{"compound": "orthorhombic Sc2YAlSb4", "space_group": "Pmmm", "system": "external pressure of 5 GPa", "method": "LDA", "calculated band gap E_g [eV]": 0.00}
{"compound": "Al4As3Sb", "space_group": "Cm", "system": "+1% biaxial strain in the (010) plane", "method": "HSE06@PBE", "calculated band gap E_g [eV]": 1.49}
{"compound": "trigonal ordered Si0.5Sn0.5", "space_group": "P3m1", "system": "biaxial ε_∥ = +1.5%, (0001) plane", "method": "WC", "calculated band gap E_g [eV]": 0.00}
{"compound": "orthorhombic ScPb2TaO6", "space_group": "Amm2", "system": "under uniaxial strain of -0.5% in the [001] direction", "method": "PBEsol0", "calculated band gap E_g [eV]": 4.47}
{"compound": "trigonal ordered GeS1.5Se0.5", "space_group": "P3m1", "system": "external pressure of 1 GPa", "method": "PBE+D3(BJ)", "calculated band gap E_g [eV]": 0.00}
{"compound": "rhombohedral KLiTa2O6", "space_group": "R3", "system": "external pressure of 9 GPa", "method": "HSE06@PBE", "calculated band gap E_g [eV]": 4.82}
{"compound": "TlTe", "space_group": "I4/mcm", "method": "LDA (VWN)", "calculated band gap E_g [eV]": 0.00}
{"compound": "SrTiO3", "space_group": "P4mm", "method": "r²SCAN", "calculated band gap E_g [eV]": 2.43, "observed": "SrTiO3 (Pm-3m): band gap 3.2 eV (bulk)"}